HSE06 ΔSCF on r2SCAN+rVV10 geometries gives a surface Ti atom (bonded to 5 O, and to C of the adsorbate; 0.7 Å below the adsorbate-free surface's top heavy atom) beside intact adsorbed AlMe3 on TiO$_{2}$(101) (anatase, clean surface) (surface concentration Γ = 0.86 nm⁻²) (remark: its lab check passed, but had no case like this; its calibration, in a metal, may not carry over; less sure, as electrons probably drifted into a level that the hole pulls down; less sure for a transition metal in a compound) a core-level Ti 2p3/2 binding energy (from the vacuum level of the adsorbate-free surface, calibrated to one measured line) of 463.52 eV.